Calculated properties

compound	symmetry	case	theory	remark	result
alpha-quartz SiO2	-	fluorine replacing oxygen complexed with an oxygen monovacancy, charge 0, spin 1/2, about C1 symmetry, nucleus: F with 1 Si at 1.59 Å, part of the defect, 2.83 Å from the atom with the most spin	DFT-HSE06	in a test radical the isotropic part was over 25% off the all-electron value	isotropic part of the fluorine-19 hyperfine coupling 30.9 MHz; anisotropic hf coupling A_aniso of ¹⁹F (A∥ = A_iso + 2A_aniso) 6.48 MHz
InGaZnO4	P2/m	fluorine interstitial complexed with the hydrogen interstitial, Ga and Zn ordered in rows, charge +1, spin 1/2, about C1 symmetry, nucleus: F with 2 Zn at 1.96 to 1.99 Å, 1 Ga at 2.02 Å and 1 H at 2.08 Å, part of the defect, 4.31 Å from the atom with the most spin	PBEsol on HSE06 geometries	a lower, rearranged state exists; in a test radical the isotropic part was over 25% off the all-electron value	isotropic part of the fluorine-19 hyperfine coupling 19.9 MHz; anisotropic hf coupling A_aniso of ¹⁹F (A∥ = A_iso + 2A_aniso) 34.5 MHz
GaN	-	gallium monovacancy complexed with the fluorine interstitial, charge +1, spin 3/2, about C3v symmetry, nucleus: F with 1 N at 1.46 Å, part of the defect, 2.58 Å from the atom with the most spin	DD-PBE0 on HSE06 geometries	a state with opposed spins is lower; the ground state is unsure	isotropic part of the fluorine-19 hyperfine coupling 164 MHz; anisotropic hf coupling A_aniso of ¹⁹F (A∥ = A_iso + 2A_aniso) -11.9 MHz; Voronoi atomic spin population ρ 0.070 electrons
4H-SiC	P63mc	fluorine replacing carbon complexed with nitrogen replacing carbon, 4H polytype, charge -1, spin 1/2, on the hexagonal site of C and the quasi-cubic site of C, about C1 symmetry, nucleus: F with 2 Si at 1.63 to 2.01 Å, part of the defect, 2.01 Å from the atom with the most spin	PBEsol on HSE06 geometries	in a test radical the isotropic part was over 25% off the all-electron value	isotropic part of the fluorine-19 hyperfine coupling 5.48 MHz; anisotropic hf coupling A_aniso of ¹⁹F (A∥ = A_iso + 2A_aniso) 32.0 MHz
baddeleyite-type HfO2	-	fluorine replacing oxygen complexed with the fluorine interstitial, charge +1, spin 1/2, on the O site with 3 Hf at a mean 2.08 Å, about C1 symmetry, nucleus: F with 3 Hf at 2.15 to 2.43 Å and 1 F at 2.29 Å, part of the defect, 3.69 Å from the atom with the most spin	PBEsol on HSE06 geometries	a lower, rearranged state exists; in a test radical the isotropic part was over 25% off the all-electron value	isotropic part of the fluorine-19 hyperfine coupling -1.43 MHz; anisotropic hf coupling A_aniso of ¹⁹F (A∥ = A_iso + 2A_aniso) 2.52 MHz
β-Ga2O3	C2/m	fluorine replacing oxygen complexed with a gallium monovacancy, charge -1, spin 1/2, on the Ga site with 4 O at a mean 1.84 Å and the O site with 3 Ga at a mean 1.91 Å, about Cs symmetry, nucleus: F with 2 Ga at 1.95 to 1.96 Å, part of the defect, 6.31 Å from the atom with the most spin	r2SCAN on HSE06 geometries	in a test radical the isotropic part was over 25% off the all-electron value	isotropic part of the fluorine-19 hyperfine coupling 0.60 MHz; anisotropic hf coupling A_aniso of ¹⁹F (A∥ = A_iso + 2A_aniso) -0.25 MHz